{"compound": "clean monoclinic HfO2(-111) surface", "system": "Hf atom (bonded to 4 I, and to 2 O of the surface) of intact adsorbed HfI4, coverage 0.76 per nm²", "method": "HSE06 ΔSCF on r²SCAN+rVV10 geometries", "remark": "its lab check passed, but had no case like this; its calibration, in a metal, may not carry over; less sure for a transition metal in a compound", "BE(Hf 4f7/2) relative to E_vac of the surface prior to adsorption (single-line experimental calibration) [eV]": 21.91}